Formula & Space group & Case & Functional & Remark & Result \\
\hline
RhPt2Zn & - & (100)-oriented film, ~8 Å thick ({110} of the parent tetragonal lattice), outermost Pt replaced by Ni & LDA & - & density of states within about 0.2 eV of the Fermi level 1.224 states/eV per atom \\
disilicon carbide(1 0 0) surface & I-4m2 & thickness t = 8.1 Å & r²SCAN+rVV10 & - & density of states within about 0.2 eV of the Fermi level 0.158 states/eV per atom \\
Sc2Rh4ZnSn & R-3m & - & r2SCAN & - & density of states within about 0.2 eV of the Fermi level 0.176 states/eV per atom \\
Rh8Ni(0 0 1) surface & I4/mmm & thickness t = 5.6 Å & PBEsol & - & density of states within about 0.2 eV of the Fermi level 1.756 states/eV per atom \\
NaO3 & Imm2 & (110) surface, 13.4 Å film & PBEsol+D3(BJ) & doubtful: the cells may differ in a second way, such as a distortion that only some of them made, so their differences needn't come from the stated change & density of states within about 0.2 eV of the Fermi level 0.312 states/eV per atom \\
CaNiIn2 & - & (001)-oriented film, ~8 Å thick & LDA & - & density of states within about 0.2 eV of the Fermi level 0.701 states/eV per atom \\
ScZrN2(1 1 0) surface & P4/mmm & thickness t = 6.8 Å & r2SCAN & - & density of states within about 0.2 eV of the Fermi level 0.204 states/eV per atom \\
La2Rh2Pd(1 0 0) surface & Immm & thickness t = 9.1 Å & PBEsol & - & density of states within about 0.2 eV of the Fermi level 0.686 states/eV per atom \\
Ti2Mo6Al(1 1 0) surface & C2/m & thickness t = 8.3 Å & r²SCAN+rVV10 & - & density of states within about 0.2 eV of the Fermi level 0.951 states/eV per atom \\
Ti3Cu2 & I4/mmm & (110) surface, 8.7 Å film & r2SCAN & - & density of states within about 0.2 eV of the Fermi level 0.933 states/eV per atom \\
Fe3Al2B2 & Cmmm & - & HISS & - & density of states within about 0.2 eV of the Fermi level 0.209 states/eV per atom; spin polarisation near the Fermi level -35.43 %; largest spin moment on one atom 2.147 μB \\
V2Al3 & - & (100)-oriented film, roughly 9 Å in thickness, a {310} face of the cubic parent, outermost aluminum substituted with indium & r2SCAN & - & density of states within about 0.2 eV of the Fermi level 0.780 states/eV per atom \\